DFT results

When Sc5SbSe4 (R-3m) is calculated with r2SCAN+rVV10, the net spin moment is 0.0 μ_B/atom.